Simulation summary

## O at an interstitial site in amorphous InGaZnO4 formed by cooling at 270 K/ps, at a site where it rests at charge 0 as a peroxide ion, with O bonded to Zn at 1.94 Å, Zn at 1.98 Å, and O bonded to Zn at 1.93 Å, In at 2.15 Å
HSE06 results
remark: a learned potential made the glass; not checked against measurements, and a related check on crystals missed; a single hole may be bound too weakly; one site in one model
effective correlation energy U: -0.08 eV